Computed values

compound & system & method & remark & infrared intensity (per cell, field normal to the surface) [km/mol] \\
\hline
amorphous SiO2 with 4.1 OH per nm² & band of the bend of OH bonded to Si (one mode per cell) at the reacting site before the step O-H* + (O)2HfCl2* → (O)3HfCl* + HCl (earlier: HfCl4 binds at O-H and loses Cl as HCl, then the grafted group loses Cl as HCl to another O-H), 1.5 nm² cell & r²SCAN+rVV10 & not checked against measurements; one small patch, and a learned potential made the glass & 22 \\